## alpha-quartz SiO2 (space group P3_221), phosphorus–nitrogen defect pair (PSi–NO), charge 0, C1 symmetry, local vibrational mode: the highest of 3, shared by the defect's P and N
RPBE at r²SCAN's lattice results
remark: its lab check passed, but had no case like this
wave number within the harmonic approximation: 1353 cm^-1

## Si(001)-(2×1) slab with the remaining surface sites passivated by hydrogen, band of the Si-Cl stretch of Cl bonded to Si (mixed with the motion of the slab's own bonds; one mode per cell) at the reacting site before the step Cl* + H* → HCl(g) (with one atom from each of two neighbouring top atoms that aren't dimerised (SiH-Cl and GeH-H); each site atom also has an outer H), cell area 2.4 nm²
rev-vdW-DF2 results
wave number (harmonic): 508 cm^-1

## hydroxylated α-Al2O3(0001), with 15.3 bridging OH per nm², band of the antisymmetric Mo-F stretch of F bonded to Mo (mixed with the bend of OH bonded to two Al; the lower in wavenumber of 2 such; one mode per cell) at the reacting site after the step O-H* + MoF6 → O-MoF5* + HF, 1.4 nm² cell
rev-vdW-DF2 results
remark: such values missed their lab check in r2SCAN+rVV10; the product may have lower forms; less sure, as it couples to atoms that were held
wave number (harmonic): 534 cm^-1

## β-Si3N4(0001) with 6.0 NH2 and 6.0 NH per nm², band of the rock of CH3 bonded to C (mixed with the C-C stretch of CH2 bonded to C and Si; skeletal bend at Si bonded to C, two Cl and N; the higher in wavenumber of 2 such; one mode per cell) at the reacting site after the step N-H* + Si(nPr)Cl3 → N-Si(nPr)Cl2* + HCl, 1.5 nm² cell
r²SCAN+rVV10 results
remark: such values missed their lab check in r2SCAN+rVV10; the product may have lower forms
wave number (harmonic): 1085 cm^-1

## H-covered Ge(001)-2×1, with its top layer of Si, band of the bend of SiH bonded to two Ge (the higher in wavenumber of 2 such; one mode per cell) at the reacting site after the step H* + H* → H2(g) (with both atoms from the first of two neighbouring top atoms that aren't dimerised (SiH-H and SiH-H); each site atom also has an outer H), cell area 2.6 nm²
r²SCAN+rVV10 results
remark: the product may have lower forms
wave number (harmonic): 642 cm^-1
harmonic freq. (deuterated, H → D): 484 cm^-1

## 4H-SiC, hydrogen–carbon defect pair (H_i–C_i), 4H polytype, charge +1, Cs symmetry, local vibrational mode: the 2nd highest of 6, mainly a stretch of C-C
DFT (r2SCAN) results
wave number within the harmonic approximation: 1560 cm^-1
harmonic vibrational frequency of the deuterated defect (H → D): 1551 cm^-1
vibrational frequency in the harmonic approximation with the defect's C labelled as ¹³C rather than ¹²C: 1539 cm^-1
harmonic vibrational frequency with carbon-13 substituted for carbon-12 at a neighboring site 1.34 Å from the defect's carbon atom: 1528 cm^-1

## hydroxylated monoclinic HfO2(-111), with 2.3 terminal OH and 2.3 bridging OH per nm², band of the bend of OH bonded to two Hf (the 2nd highest in wavenumber of 4 such; one mode per cell) at the reacting site after the step O-H* + Hf(OMe)4 → O-Hf(OMe)3* + MeOH, 1.3 nm² cell
r²SCAN+rVV10 results
remark: such values missed their lab check in r2SCAN+rVV10; the product may have lower forms
wave number (harmonic): 960 cm^-1
harmonic freq. (deuterated, H → D): 695 cm^-1

## gaseous IrF2Cl⁺, quartet, cation of: chlorodifluoroiridium
ωB97X-D3(BJ) results
remark: a ground state's spin is unsure
harmonic wave number ν̃ of vibration 1 of 6 in order of increasing energy: 150 cm^-1
harmonic wave number ν̃ of vibration 2 of 6 in order of increasing energy: 185 cm^-1
harmonic wave number ν̃ of vibration 3 of 6 in order of increasing energy: 201 cm^-1
harmonic wave number ν̃ of vibration 4 of 6 in order of increasing energy: 493 cm^-1
harmonic wave number ν̃ of vibration 5 of 6 in order of increasing energy: 762 cm^-1
harmonic wave number ν̃ of vibration 6 of 6 in order of increasing energy: 774 cm^-1

## wurtzite GaN (space group P6_3mc), hydrogen–phosphorus defect pair (H_i–P_N), charge -1, Cs symmetry, local vibrational mode: the 2nd highest of 3
DFT (r2SCAN) results
wave number within the harmonic approximation: 1366 cm^-1
harmonic vibrational frequency of the deuterated defect (H → D): 996 cm^-1

## bare ruthenium (0001) substrate, band of the rock of CH2 bonded to C and S (mixed with the rock of CH3 bonded to C; one mode per cell) at the reacting site after the step EtSH → SEt* + H* (EtSH dissociates at a bond to H), cell area 1.0 nm²
DFT (PBEsol) results
remark: such values missed their lab check in r2SCAN+rVV10; the product may have lower forms
wave number (harmonic): 728 cm^-1

## wurtzite ZnO (space group P63mc), C on O's site, charge 0, Cs symmetry, local vibrational mode: the only one
PBEsol at r²SCAN's lattice results
remark: its lab check passed, but had no case like this; may lie within the host's longitudinal optical band
harmonic frequency calculated in the 72-atom host supercell with one k-point: 579 cm^-1